First-principles data

Hf₅TiRh₄ (space group P4/mmm, No. 123) by DFT (r2SCAN) -> volume 17.6 Å³ per atom
Ge₄S₂SeTe (space group R3m, No. 160), neutral Se antisite on the Te site (SeTe), supercell size: 32 atoms by hybrid DFT (HSE06) -> computed widest gap near the Fermi level 0.589 eV, computed gap between filled and empty levels 0.589 eV
In₂Ga₂STe₃ (space group R3m, No. 160), neutral Te antisite on the In site (TeIn) (next to 3 S and 3 Te), 32-site supercell, all Δμ = 0 relative to the elemental phases by PET-MAD-S 1.6 (machine-learned potential) -> formation energy 1.20 eV
galena (lead sulfide) by DFT (r2SCAN) -> median energy of the optical transitions 3.354 eV
L10 NiCu by DFT (r2SCAN) -> lattice constant a 2.472 Å, lattice constant c 3.568 Å
SrMg₄Ag₂ (space group P4₂/mnm, No. 136), (001) facet, film 9.1 angstroms in thickness by DFT (PBEsol) -> computed band gap 0.00 eV
Mg2AgAlS4 (space group I-42m) by HSE06+SOC -> computed widest gap near the Fermi level 3.558 eV, computed gap between filled and empty levels 3.558 eV
Ba₅Pd₂Au (space group Fmmm, No. 69), neutral missing Au atom (VAu), supercell size: 32 atoms by DFT (r2SCAN) -> mean outward shift of the defect site's first shell of neighbours 0.090 Å, largest shift of a host atom 0.210 Å
La3Te2S (space group P-3m1), neutral S vacancy, 24-atom cell, from the pure elements by r2SCAN+SOC (remark: doubtful: it includes the strain energy of another functional's geometry) -> formation energy 5.24 eV
IrCo2Ga (space group F-43m) by optPBE-vdW -> density of states within about 0.4 eV of the Fermi level 1.044 states/eV per atom, spin polarisation near the Fermi level -58.22 %, largest spin moment on one atom 1.612 μB
CsRbPdS2 (space group Imm2) by PET-MAD-S 1.6 (machine-learned potential) -> volume 27.9 Å³ per atom
MgZrCo (space group Cmcm, No. 63) by DFT (PBEsol) -> lowest optical phonon at the zone centre (negative if imaginary) 93.91 cm⁻¹
RbLi₂SbBr₆ (space group R3̄, No. 148), (112̄0) facet, film 10.3 angstroms in thickness by DFT (PBEsol) -> surface energy 0.16 J/m²
Sc2Pd2Ag (space group P4/mbm), (100) surface, 14.7 Å film by SOGGA (remark: doubtful: it includes the strain energy of another functional's geometry) -> surface energy 1.62 J/m²
Sr₂PdNi₃As₄ (space group P4̄m2, No. 115), Sb-on-As substitution (SbAs) (site 3 of 3), doped with 25% antimony by hybrid DFT (HSE06) -> density of states within about 0.4 eV of the Fermi level 0.433 states/eV per atom
SrWF₅ (space group C2/c, No. 15), Nb-on-W substitution (NbW), on 1 of 4 sublattice sites by DFT (r2SCAN) -> lattice constant a 9.660 Å, lattice constant b 6.942 Å, lattice constant c 7.989 Å, mean distance from the doped site to its 6 nearest neighbours 2.079 Å, change in volume per atom 2.731 %
Cu2ZrS3 (space group C2/m), (001) surface, 12.8 Å film by DFT (PBEsol) -> surface energy 0.47 J/m²
hexagonal GeSb4Te7 (space group P-3m1), Ni substituting for Ge, 1 in 4 by rVV10 -> net spin moment of the cell 2 μB, largest spin moment on one atom 0.993 μB
ZrTi₃N₄ (space group I4/mmm, No. 139), (100) facet, film 4.3 angstroms in thickness by DFT (r2SCAN) (remark: doubtful) -> density of states within about 0.2 eV of the Fermi level 0.503 states/eV per atom
ScMoC₂ (space group P6₃/mmc, No. 194), (112̄0) facet, film 7.8 angstroms in thickness by r2SCAN+rVV10 -> work function 3.74 eV
Y₈Ge₅Sn (space group I4̄, No. 82) by DFT (LDA) -> density of states within about 0.4 eV of the Fermi level 0.449 states/eV per atom
In₂Ga₅AlP₈ (space group P3m1, No. 156), neutral Li in an interstitial position (Liᵢ), 48-site supercell, all Δμ = 0 relative to the elemental phases by optB88-vdW (remark: doubtful: it includes the strain energy of another functional's geometry) -> formation energy 0.58 eV
La₂ScRh₄P₃ (space group P4̄m2, No. 115), neutral Sc antisite on the Rh site (ScRh) (site 1 of 3), 30-site supercell, all Δμ = 0 relative to the elemental phases by DFT (r2SCAN) -> formation energy -0.01 eV
Mg₂ZnS₂Se (space group Cmc2₁, No. 36) by DFT (PBEsol) -> formation energy -1.16 eV per atom